First-principles data

Compound & Symmetry & Functional & Result \\
\hline
La$_{7}$Fe$_{4}$C$_{9}$ & C2/m, #12 & DFT-r2SCAN & average partial charge on lanthanum by Bader partitioning 1.49 e; average partial charge on iron by Bader partitioning 0.25 e; average partial charge on carbon by Bader partitioning -1.27 e \\
NbPt$_{8}$Al$_{2}$ & C2/m, #12 & DFT-r2SCAN & n(Nb 4d) per atom summed over filled states 4.0; occupied Nb 4d band center relative to the Fermi level -3.44 eV; n(Pt 5d) per atom summed over filled states 9.0; occupied Pt 5d band center relative to the Fermi level -3.56 eV; n(Al 3p) per atom summed over filled states 2.2; occupied Al 3p band center relative to the Fermi level -4.81 eV \\
Cs$_{4}$Pr$_{3}$BiS$_{8}$ & R$\bar{3}$m, #166 & r2SCAN+rVV10 & m$_{e}$* (DOS) 0.95 m_e; conduction band effective density of states N$_{c}$ at 300 K 2.3e+19 cm^-3; energy separation between the two lowest conduction bands 0.00 eV; hole effective mass m$_{h}$* 1.4 m_e; density of states effective mass of holes 4.9 m_e; effective valence band density of states (300 K) 2.7e+20 cm^-3 \\
SnGe$_{4}$Te$_{5}$ & Immm, #71 & r2SCAN+rVV10 & interband imaginary permittivity ε″ at 3 eV 11; interband imaginary permittivity ε″ at 5 eV 1.6 \\